crystal	space group	case	theory	remark	specific surface energy [J/m^2]
Be2HgCdS4(11-20)	P3m1	9.3 Å film	r²SCAN+D3(BJ)-ATM	doubtful: it includes the strain energy of another functional's geometry	0.19
Hf2PtNiSn2	R3m	(11-20) surface, 6.6 Å film	PBEsol	-	2.04
CuCo(10-10)	P63/mmc	8.6 Å film	SevenNet-0 (machine-learned potential)	-	1.64
V2HfSi	Fm-3m	(110) surface, 8.6 Å film	PBEsol	doubtful	1.89
Zr2Hf2N3(11-20)	R3m	6.4 Å film	PET-MAD-S 1.6 (machine-learned potential)	-	2.41
B20 NiSi(001)	-	8.9 Å film	PET-OMat-S (machine-learned potential)	-	0.84
AlTi2C MAX phase(11-20)	P63/mmc	7.7 Å film	PBE	-	2.44
TaMnSi4	C2/m	(100) surface, 11.7 Å film	PET-OMat-S (machine-learned potential)	-	1.36
Nb2AsP(010)	Imm2	8.5 Å film	WC	doubtful: it includes the strain energy of another functional's geometry	2.72
Mg5ZnO6	C2/m	(100) surface, 19.2 Å film	LDA	doubtful: it includes the strain energy of another functional's geometry	1.24
L10 FeNi(101)	-	12.1 Å film	PET-OMat-S (machine-learned potential)	-	2.15
NiRuHf2(110)	P4/mmm	4.5 Å film	PET-OMat-S (machine-learned potential)	-	1.62